Calculated properties

TiN(111), with a full layer of O in the places of the next N, and H on one O in three, bis(tert-butylimido)bis(dimethylamido)molybdenum adsorbed, 1.62 nm² cell by transition-state theory on optB88-vdW//r2SCAN+rVV10 (remark: not checked against measurements) => Arrhenius parameter E$_a$ of molecular desorption at 250 °C 1.49 eV, log10(k$_{des}$/s⁻¹) for molecular desorption at 150 °C 2.6, log10(k$_{des}$/s⁻¹) for molecular desorption at 250 °C 6.0, log10(k$_{des}$/s⁻¹) for molecular desorption at 350 °C 8.3, log10(k$_{des}$/s⁻¹) for molecular desorption at 450 °C 10.0
amorphous HfO$_2$ with 6.7 × 10¹⁴ F atoms/cm², reaction F* + Hf(NEtMe)4 → NEtMe* + HfF(NEtMe)3 (Hf(NEtMe)4 = tetrakis(ethylmethylamido)hafnium), 1.19 nm² supercell, gas pressure 10 Pa by transition-state theory on HSE06-D3(BJ)//r2SCAN+rVV10 (remark: r2SCAN+rVV10 missed its lab check on sticking probabilities; a higher saddle may lie on the way; crowded by its periodic images; one patch of a glass that a learned potential made; the slab has a lower form) => Arrhenius activation energy for reaction from the adsorbed state (250 °C) 0.77 eV, log10 k$_{fwd}$ (k$_{fwd}$ in s⁻¹, adsorbed reactant) at 250 °C 3.9, base-10 logarithm of the reverse rate coefficient in s⁻¹ at 250 °C 7.9, base-10 logarithm of the per-site forward rate in s⁻¹ at 250 °C, assuming no reverse reaction 3.6
bare Co(0001), reaction Hf(NMe2)4 → C8H23HfN4* + H* (by C-H scission; Hf(NMe2)4 = tetrakis(dimethylamido)hafnium) at a full inhibitor layer of butanal (bound by butanal → C4H7O* + ½ H2; 6.1 per nm²), less one molecule per cell,, 1.47 nm² cell, gas at 10 Pa by transition-state theory on r2SCAN+rVV10 (remark: not checked against measurements; an unconfirmed saddle; the inhibitors move aside, over an unknown barrier; the reference layer relaxed to a lower form; with estimated vibrations) => Arrhenius activation energy for reaction from the adsorbed state (250 °C) 1.75 eV, log10 A (s⁻¹), reaction from the adsorbed state, 250 °C 9.9, log10 k$_{fwd}$ (k$_{fwd}$ in s⁻¹, adsorbed reactant) at 250 °C -7.0, lg of the reactive collision probability at the surface at 250 °C -21.8
bare Ru(0001), bis(ethylcyclopentadienyl)ruthenium adsorbed on a full inhibitor layer of pinacolborane (bound by HBpin → BC6H12O2* + ½ H2; 2.5 per nm²), 1.57 nm² cell by r2SCAN+rVV10 => d(C_mol···H_inh), shortest 2.62 Å, height of the precursor Ru atom above the topmost heavy atom of the undisturbed layer 2.6 Å, net charge of the adsorbed molecule by Bader charge analysis 0.00 e
dimerized Si(100)-(2×1) surface saturated with one H atom per dimer atom, H2 adsorbed on a full inhibitor layer of butylphosphonic acid (bound by BuPO3H2 + H* → PC4H10O3* + H2; 5.1 per nm²), slab cell with a surface area of 1.18 nm² by transition-state theory on HSE06-D3(BJ)//r2SCAN+rVV10 (remark: r2SCAN+rVV10 missed its lab check on layers' densities and losses) => log10(k$_{des}$/s⁻¹) for molecular desorption at 150 °C 12.2, log10(k$_{des}$/s⁻¹) for molecular desorption at 250 °C 12.2, log10(k$_{des}$/s⁻¹) for molecular desorption at 350 °C 12.2, log10(k$_{des}$/s⁻¹) for molecular desorption at 450 °C 12.1
hydroxylated monoclinic ZrO2(-111), with 4.5 bridging OH per nm², carrying the product of O-H* + RuCpEt(CO)2 → O-RuEt(CO)2* + CpH, reaction RuEt(CO)2* + H2 → RuH(CO)2* + C2H6, slab cell with a surface area of 1.33 nm² by r2SCAN+rVV10 (remark: the reference surface relaxed to a lower form) => partial charge of the reacting Ru atom at the transition state from Bader analysis 1.06 e, partial charge of the reacting C atom at the transition state from Bader analysis -0.22 e
bare Mo(110), reaction MoCl5 → MoCl4* + Cl* at a full inhibitor layer of (dimethylamino)dimethyl(octyl)silane (bound by SiMe2(nOct)(NMe2) → SiC12H28N* + ½ H2; 2.6 per nm²), 1.54 nm² cell by optB88-vdW//r2SCAN+rVV10 (remark: not checked against measurements; a product has no bond to the surface, and might desorb) => reaction energy with the products still adsorbed, referenced to the separated reactants -2.64 eV
O-precovered W(110) (θ = 0.5 ML, threefold hollows, 2×1 structure), bis(ethylcyclopentadienyl)ruthenium adsorbed, 1.13 nm² supercell, gas pressure 10 Pa by transition-state theory on optB88-vdW//r2SCAN+rVV10 (remark: not checked against measurements) => log10 of the equilibrium fractional coverage by the intact molecule at 250 °C, ignoring reactions -3.6
amorphous Al$_2$O$_3$ with 7.2 OH per nm² after the reaction O-H* + Ru(EtCp)(dmpd) → O-Ru(EtCp)* + Hdmpd, reaction Ru(EtCp)* + H2 → RuH(EtCp)* + H* (with that H on an atom that held the fragment), 1.11 nm² supercell, gas pressure 10 Pa by transition-state theory on r2SCAN+rVV10 (remark: not checked against measurements; a bond of the adsorbed molecule is much longer than in the gas; one patch of a glass that a learned potential made; the product can fall back, so it assumes a further step that takes 1 s; the slab has a lower form) => log10 of the site-normalised net rate (s⁻¹) at 150 °C, parallel reactions not considered -13.6, log10 of the site-normalised net rate (s⁻¹) at 250 °C, parallel reactions not considered -13.0, log10 of the site-normalised net rate (s⁻¹) at 350 °C, parallel reactions not considered -12.6, log10 of the site-normalised net rate (s⁻¹) at 450 °C, parallel reactions not considered -12.4
a-SiO$_2$ with a surface OH coverage of 4.1 per nm², reaction O-H* + AlHMe2 → O-AlHMe* + CH4 (AlHMe2 = hydridodimethylaluminium), 1.45 nm² supercell, gas pressure 10 Pa by transition-state theory on rev-vdW-DF2//r2SCAN+rVV10 (remark: this method missed its lab check on sticking probabilities; one patch of a glass that a learned potential made; the slab has a lower form) => log10 of the site-normalised net rate (s⁻¹) at 150 °C, parallel reactions not considered 4.5, log10 of the site-normalised net rate (s⁻¹) at 250 °C, parallel reactions not considered 4.5, log10 of the site-normalised net rate (s⁻¹) at 350 °C, parallel reactions not considered 4.4, log10 of the site-normalised net rate (s⁻¹) at 450 °C, parallel reactions not considered 4.3
clean Cu(111) surface, dicarbonyl(cyclopentadienyl)cobalt adsorbed on a full inhibitor layer of acetylacetone (enol) (bound by Hacac → C5H7O2* + ½ H2; 2.7 per nm²), less one molecule per cell,, 1.48 nm² supercell, gas pressure 10 Pa by transition-state theory on r2SCAN+rVV10 (remark: not checked against measurements; the inhibitors move aside, over an unknown barrier; with estimated vibrations) => log10 of the equilibrium fractional coverage by the intact molecule at 250 °C, ignoring reactions -1.6
amorphous Si2N2O with 1.7 NH2, 3.4 OH and 3.4 NH per nm², reaction O-H* + Hf(NMe2)4 → O-Hf(NMe2)3* + HNMe2 (Hf(NMe2)4 = tetrakis(dimethylamido)hafnium) at a full inhibitor layer of (dimethylamino)trimethylsilane (bound by SiMe3(NMe2) + H* → SiC3H9* + C2H7N; 2.5 per nm²), less one molecule per cell,, 1.18 nm² cell by r2SCAN+rVV10 (remark: one patch of a glass that a learned potential made; the slab has a lower form) => interatomic distance between the reacting hydrogen and nitrogen atoms at the transition state 1.41 Å, interatomic distance between the reacting hafnium and oxygen atoms at the transition state 2.50 Å, interatomic distance between the reacting oxygen and hydrogen atoms at the transition state 1.12 Å, interatomic distance between the reacting hafnium and nitrogen atoms at the transition state 2.16 Å
bare W$_2$N(001) isostructural with tetragonal β-Mo$_2$N, inhibitor layer of (dimethylamino)trimethylsilane (bound by SiMe3(NMe2) → SiC5H14N* + ½ H2), slab cell with a surface area of 1.46 nm² by RPBE//r2SCAN+rVV10 (remark: r2SCAN+rVV10 missed its lab check on layers' densities and losses; its electronic state is in doubt; the slab has a lower form) => ΔE$_{rxn}$ per added molecule, 0 → 0.7 nm⁻² 0.21 eV
hydroxylated rutile SnO$_2$(110) with terminal and bridging OH at 4.7 and 4.7 per nm² respectively, reaction O-H* + Ru(EtCp)2 → O-Ru(EtCp)* + EtCpH (Ru(EtCp)2 = bis(ethylcyclopentadienyl)ruthenium) at a full inhibitor layer of (dimethylamino)trimethylsilane (bound by SiMe3(NMe2) + H* → SiC3H9* + C2H7N; 2.3 per nm²), 1.29 nm² supercell, gas pressure 10 Pa by transition-state theory on HSE06-D3(BJ)//r2SCAN+rVV10 (remark: not checked against measurements; from a constrained structure, not a true saddle; its electronic state is in doubt; sensitive to the slab's thickness; the final products' energy is unknown; with estimated vibrations) => log10 of the site-normalised net rate (s⁻¹) at 150 °C, parallel reactions not considered -71.0, log10 of the site-normalised net rate (s⁻¹) at 250 °C, parallel reactions not considered -57.4, log10 of the site-normalised net rate (s⁻¹) at 350 °C, parallel reactions not considered -48.2
bare cubic TaN(100), distorted, reaction Hf(NMe2)4 → C8H23HfN4* + H* (by C-H scission, on the surface's metal atoms; Hf(NMe2)4 = tetrakis(dimethylamido)hafnium) at a full inhibitor layer of (dimethylamino)trimethylsilane (bound by SiMe3(NMe2) → SiC5H14N* + ½ H2; 1.9 per nm²), less one molecule per cell,, 1.54 nm² cell by optB88-vdW//r2SCAN+rVV10 (remark: not checked against measurements; its electronic state is in doubt; the ideal slab's distortion is peculiar to this cell) => ΔE‡ relative to the separated reactants -0.24 eV, E$_a$ from the adsorbed state 1.24 eV, increase in TS energy caused by the inhibitor, relative to the uninhibited surface, each at its best site 2.72 eV
native cobalt oxide, modelled as wurtzite CoO(0001) with 5.7 bridging OH/nm², reaction RuCpEt(CO)2 → Ru(C5H5)Et(CO)* + CO (RuCpEt(CO)2 = dicarbonyl(cyclopentadienyl)(ethyl)ruthenium), slab cell with a surface area of 1.40 nm² by r2SCAN+rVV10 => partial charge of the reacting O atom at the transition state from Bader analysis -1.24 e, partial charge of the reacting Ru atom at the transition state from Bader analysis 0.89 e, partial charge of the reacting C atom at the transition state from Bader analysis 0.84 e
a-Ta$_2$O$_5$ (4.7 OH nm⁻²) bearing Ru(chd)(CO)$_2$* from Ru(chd)(CO)$_3$ → Ru(chd)(CO)$_2$* + CO, reaction Ru(chd)(CO)2* + H2 → Ru(chd)(CO)2(H2) (which leaves the surface), 1.27 nm² supercell, gas pressure 10 Pa by transition-state theory on HSE06-D3(BJ)//r2SCAN+rVV10 (remark: not checked against measurements; one patch of a glass that a learned potential made; the precursor's own reaction is doubtful; the saddle may be that of another motion; the slab has a lower form) => log10 of the site-normalised net rate (s⁻¹) at 150 °C, parallel reactions not considered -2.2, log10 of the site-normalised net rate (s⁻¹) at 250 °C, parallel reactions not considered -0.7, log10 of the site-normalised net rate (s⁻¹) at 350 °C, parallel reactions not considered 0.2, log10 of the site-normalised net rate (s⁻¹) at 450 °C, parallel reactions not considered 0.9